According to DFT-r2SCAN, an isolated [110] nanowire with a diameter of 0.87 nm, made of cobalt disilicide (No. 225) (18 atoms per repeat, as Co6Si12, 300 K, current along the wire, by projection on atomic spheres) has a G_undercoordinated/G_total (ballistic) of 76.0 %.
At the DFT-r2SCAN level, an unsupported 2.41-nm-thick nanosheet with (100) faces, made of cobalt monosilicide (No. 198) (44 atomic layers, both faces Co/Si-terminated and cut 0.87 Å above the next Co/Si layer, 300 K, current along the more conductive in-plane <100> axis, by projection on atomic spheres) (remark: magnetic here, unlike the bulk, perhaps spuriously; functionals differ widely on its moments) shows a ballistic conductance projected onto layer 1 from the top (Co), normalised to the total of 3.3 %, a ballistic conductance projected onto layer 2 from the top (Si), normalised to the total of 0.7 %, a ballistic conductance projected onto layer 3 from the top (Si), normalised to the total of 1.0 %, a ballistic conductance projected onto layer 4 from the top (Co), normalised to the total of 7.2 %, a ballistic conductance projected onto layer 5 from the top (Co), normalised to the total of 4.0 % and a ballistic conductance projected onto layer 6 from the top (Si), normalised to the total of 0.3 %.
At the DFT-r2SCAN level, an unsupported 0.84-nm-thick nanosheet with (001) faces, made of nickel monosilicide (No. 62) (12 atomic layers, both faces Si-terminated and cut 0.59 Å above the next Ni layer, with 5.9 H atoms/nm² adsorbed in an ordered layer on the top face, 300 K, current along [010], by projection on atomic spheres) shows a ballistic conductance projected onto the H adsorbate, normalized to the total of 0.5 %, a ballistic conductance projected onto layer 1 from the top (Si), normalised to the total of 4.1 %, a ballistic conductance projected onto layer 2 from the top (Ni), normalised to the total of 16.8 %, a ballistic conductance projected onto layer 3 from the top (Ni), normalised to the total of 10.0 %, a ballistic conductance projected onto layer 4 from the top (Si), normalised to the total of 3.0 % and a ballistic conductance projected onto layer 5 from the top (Si), normalised to the total of 3.1 %.
According to DFT-r2SCAN, an unsupported 1.14-nm-thick nanosheet with (100) faces, made of rhodium metal (No. 225) (6 atomic layers, with 6.9 F atoms/nm² adsorbed in an ordered layer on the top face, 300 K, current along [011], by projection on atomic spheres) has a fraction of the ballistic conductance carried by layer 6 from the top of 18.0 %.
According to DFT-r2SCAN, a free-standing 0.8 nm diameter [0001] nanowire of Ru (P63/mmc) (16 atoms per repeat, 300 K, current along the wire, by projection on atomic spheres) (remark: magnetic here, unlike the bulk, perhaps spuriously) has a G_undercoordinated/G_total (ballistic) of 85.0 %.
According to DFT-r2SCAN, an isolated [110] nanowire with a diameter of 1.97 nm, made of nickel disilicide (No. 225) (89 atoms per repeat, as Ni30Si59, 300 K, current along the wire, by projection on atomic spheres) (remark: the k-mesh may miscount a channel) has a G_undercoordinated/G_total (ballistic) of 60.0 %.
At the DFT-r2SCAN level, a free-standing 1.05 nm thick (110) film of RuAl (Pm-3m) (5 atomic layers, with 7.9 N atoms/nm² adsorbed in an ordered layer on the top face, 300 K, current along [001], by projection on atomic spheres) (remark: magnetic here, unlike the bulk, perhaps spuriously; functionals differ widely on its moments) shows a ballistic conductance projected onto the N adsorbate, normalized to the total of 6.8 %, a ballistic conductance projected onto layer 1 from the top (Al + Ru), normalized to the total of 17.7 %, a ballistic conductance projected onto layer 2 from the top (Al + Ru), normalized to the total of 12.9 %, a ballistic conductance projected onto layer 3 from the top (Al + Ru), normalized to the total of 16.2 %, a ballistic conductance projected onto layer 4 from the top (Al + Ru), normalized to the total of 22.6 % and a ballistic conductance projected onto layer 5 from the top (Al + Ru), normalized to the total of 23.8 %.
At the DFT-r2SCAN level, an unsupported 1.17-nm-thick nanosheet with (001) faces, made of tantalum arsenide (No. 109) (8 atomic layers, unlike faces with the top one Ta-terminated, 300 K, current along the less conductive in-plane <100> axis, by projection on atomic spheres) (remark: a lower magnetic state may have been missed; magnetic here, unlike the bulk, perhaps spuriously) shows a ballistic conductance projected onto layer 7 from the top (Ta), normalised to the total of 11.7 % and a ballistic conductance projected onto layer 8 from the top (As), normalised to the total of 12.3 %.